Simulation summary

| Formula | Symmetry | Case | Theory | Ionization potential (semilocal DFT) [eV] | Electron affinity E_ea calculated with a semilocal XC functional [eV] |
|---|---|---|---|---|---|
| ThCdAsN | R-3m | (0001) surface | r²SCAN+rVV10 | 3.57 | 2.78 |